First-principles data

compound & symmetry & system & method & remark & result & experiment \\
\hline
PtGe₂Te₂S₂ & C2/m & - & r2SCAN+rVV10 & - & Pt phonon band center 135 1/cm; Ge phonon band center 177 1/cm; Te phonon band center 133 1/cm; S phonon band center 212 1/cm & - \\
2H-CuScO2 & P63/mmc & at 600 K & r2SCAN meta-GGA & - & phonon frequency below which 50% of the heat is carried 71 1/cm; phonon frequency below which 90% of the heat is carried 266 1/cm & - \\
TlPt₅As & P4/mmm & mobile electrons & r2SCAN + spin-orbit coupling & The undoped crystal's own electrons and holes change the coefficient by 10 μV/K or more up to 10²¹ per cm³ at 300 K, up to 10²¹ at 600 K and up to 10²¹ at 900 K, and the second set's often at heavier doping and lower temperature too. Those values hang on the overlap, and on giving electrons and holes the same relaxation time. r2SCAN can close a real gap. HSE06 gives these bands no gap & absolute Seebeck coefficient S(T = 300 K) at doping level N = 1e+18 cm⁻³ -2 μV K⁻¹; absolute Seebeck coefficient S(T = 300 K) at doping level N = 1e+19 cm⁻³ -2 μV K⁻¹; absolute Seebeck coefficient S(T = 300 K) at doping level N = 1e+20 cm⁻³ -3 μV K⁻¹; absolute Seebeck coefficient S(T = 300 K) at doping level N = 1e+21 cm⁻³ -6 μV K⁻¹ & - \\
Ba4Ga4SnSe12 & P-421c & at 300 K & r2SCAN+rVV10 & - & median mean free path Λ of thermal energy carriers 19 nm; median vg (heat carriers) 1.5 km s⁻¹; median relaxation time of heat-carrying phonons 12 ps & - \\
RhThSi₃ & I4mm & - & r2SCAN meta-GGA & - & Fermi-surface rms of the electron group velocity 0.58 ×10⁶ m/s; logarithmic average phonon frequency ω_log 19 meV; coupling-weighted RMS phonon energy 25 meV; λ⟨(ħω)²⟩ 270 meV²; phonon energy at which the cumulative electron-phonon coupling λ(ω) reaches half its total 17 meV; maximum phonon energy 51 meV & - \\
BiF3 & Pnma & - & r2SCAN meta-GGA & - & cv at 298 K 0.341 J/(g K) & - \\
In₄B₆O₁₅ & R3 & p-type carriers & HSE06 + spin-orbit coupling & - & peak thermoelectric power factor per relaxation time at 300 K 9.0 ×10¹⁰ W/(m K² s); peak thermoelectric power factor per relaxation time at 600 K 12 ×10¹⁰ W/(m K² s); peak thermoelectric power factor per relaxation time at 900 K 12 ×10¹⁰ W/(m K² s) & - \\
PdAl & P213 & - & HSE06 + spin-orbit coupling & - & intrinsic S at 300 K 13 μV K⁻¹; intrinsic S at 600 K 26 μV K⁻¹; intrinsic S at 900 K 33 μV K⁻¹ & - \\
Ti₅HfN₅ & C2/m & - & r2SCAN meta-GGA & - & per-axis rms displacement of Hf atoms from equilibrium at 0 K 0.026 Å; per-axis rms displacement of Ti atoms from equilibrium at 0 K 0.039 Å; per-axis rms displacement of N atoms from equilibrium at 0 K 0.049 Å & - \\
rock-salt CsBr & Fm-3m & - & HSE06 hybrid DFT & - & electronic dielectric constant 2.47; index of refraction 1.57; linear birefringence 0.000; normal-incidence reflectivity from ε∞ 0.049; electronic polarizability volume 7.40 Å³ per formula unit & CsBr (Pm-3m): electronic permittivity = 2.78 (square of refractive index), refractive index = 1.67 (infrared optical material) \\
Ca₄AsNSe & I4mm & evaluated at temperature T = 300 K & r2SCAN meta-GGA & - & phonon frequency below which 50% of the heat is carried 52 1/cm; phonon frequency below which 90% of the heat is carried 361 1/cm & - \\
Ba3Mg3In8 & Immm & - & r2SCAN meta-GGA & - & EPC constant λ 0.33; share of the total EPC constant due to the three lowest-frequency phonon branches 13 %; superconducting transition temperature 0.00 K; superconducting critical temperature Tc (anisotropic calculation) 0.00 K; electronic specific heat coefficient γ including electron-phonon enhancement 13 mJ/(K² mol of formula units); spin-summed density of states at the Fermi energy 0.31 per eV per atom & - \\